Calculated properties

LDA+SOC run on L12 TiCo3 (Pm-3m), +3% biaxial strain in the (110) plane finished: density of electronic states g(E) within roughly 0.2 eV on either side of the Fermi level = 1.569 states/eV per atom, largest atomic spin magnetic moment = 0.808 Bohr magnetons, maximum absolute local orbital moment = 0.047 Bohr magnetons